Computed values

At the DFT-LDA level, Ni9GaAl2 (P4/mmm, #123) (+3% strain along the [100] axis, no transverse cell relaxation) shows a maximum spin magnetic moment on a single atom of 0.155 μB, an E(ε) − E(0) of 7.751 meV per atom and a tension-positive uniaxial stress of 7.889 GPa. At the DFT (PBEsol) level, In4GaPAs4 (I4mm, #107) ([100] axis strained uniaxially by -4.5%) shows an average DOS within approximately ±0.2 eV of the Fermi level of 0.499 states/eV per atom, an E(ε) − E(0) of 8.364 meV per atom and a tension-positive uniaxial stress of -2.909 GPa. At the PET-OMAD-S (machine-learned potential) level, Ti2W2AlC3 (P3m1, #156) ([0001] axis strained uniaxially by +2%) shows an E(ε) − E(0) of 3.953 meV per atom and a tension-positive uniaxial stress of 5.458 GPa. According to SevenNet-l3i5 (machine-learned potential), SrCaH4 (Pmn21, #31) has a B0 of 43 GPa.